Calculated properties

compound & space group & case & theory & remark & result \\
\hline
5-layer stack of MoS2 in AbA BcB CaC AbA CaC stacking & - & sites labeled bottom to top, uppercase for anions and lowercase for cations & DFT (LDA) & not checked against measurements; the LDA lacks long-range dispersion & interlayer binding energy per unit area per interface 12.60 meV Å⁻² \\
hexagonal Os & P6$_3$/mmc & freestanding (11$\bar{2}$0) thin film (t = 1.1 nm), 8 ML thick & DFT-r2SCAN & the relaxation wasn't fully converged; magnetic here, unlike the bulk, perhaps spuriously & relaxed interlayer distance between layers 1 and 2 from the top 1.242 angstrom; relaxed interlayer distance between layers 2 and 3 from the top 1.378 angstrom; relaxed interlayer distance between layers 3 and 4 from the top 1.376 angstrom \\
α-Al$_2$O$_3$ & - & Cu atom occupying an Al lattice site ($\mathrm{Cu_{Al}}$), charge -2, atom: O with 3 Al at 1.78 to 1.87 Å and 1 Cu at 1.93 Å, 1.9 Å from the defect & DFT-r2SCAN & - & ground-state q$_{Bader}$(O) -1.61 e; shift in the QTAIM atomic charge of O from its value in the defect-free crystal 0.07 e \\
amorphous InGaZnO$_4$ cooled from the melt at 3 K/ps & - & Ga atom (neighbours O at 1.89, 1.90, 1.96 and 2.30 Å; nearest metal Zn at 2.78 Å; 1.51 Å from the defect) with the most spin in its sphere at an O vacancy (charge +1; the missing O was bonded to 1 Ga and 2 Zn; nearest metals Ga at 1.5 Å, Zn at 2.0 Å, Zn at 2.0 Å, Ga at 2.9 Å and Ga at 3.0 Å) & DFT-r2SCAN & not checked against measurements; a learned potential made the glass; this method's Ga and In couplings were 30 to 70% too small in two measured radicals; the isotropic part lacks core polarization; this form is never the stable one in HSE06 & Fermi contact term of the ⁶⁹Ga nucleus 1911 MHz; ⁶⁹Ga hyperfine tensor eigenvalue closest to zero 1848 MHz; ⁶⁹Ga hyperfine tensor eigenvalue of second-largest magnitude 1852 MHz; ⁶⁹Ga hyperfine tensor eigenvalue of greatest magnitude 2035 MHz \\
gas-phase dissociative ionization e⁻ + Zn(NHMe) → Zn⁺ + NHMe + 2 e⁻ & - & - & B2GP-PLYP-D3(BJ)//ωB97X-D3(BJ) & not checked against measurements & 0 K thermochemical limit for the reaction 9.96 eV \\
the gas-phase dissociative ionization e⁻ + BH(AsH3) → BH + AsH3⁺ + 2 e⁻ & - & - & ωB97M-V//ωB97X-D3(BJ) & not checked against measurements; a ground state's spin is unsure; a species has a lower, rearranged form; the neutral has a lower form & 0 K thermochemical limit for the reaction 9.88 eV \\
aqueous Ge(GeH$_3$)(SiH$_3$)(OH)-SiH$_3$ + OH⁻ reaction (Ge–Si cleavage, SiGe cluster model) & - & explicit solvation by 3 further H2O, 1 mol dm⁻³ etchant, by an associative mechanism & ωB97M-V/C-PCM//B3LYP-D4 & this method missed its lab check; the change with temperature is unreliable; ωB97M-V's barriers for Ge and SiGe are far above those from measured etch rates & per-bond log10 TST rate (rate in s⁻¹) for 1 M etchant at T = 80 °C -1.4 \\
single gas-phase pair of neutral Mg and Br atoms & - & lowest electronic state found, head-on collision, vs. center-of-mass energy & scalar-relativistic ωB97M-V & not checked against measurements; the basis may hold a barely bound electron too tightly & minimum approach distance at an energy of 300 eV 0.698 angstrom \\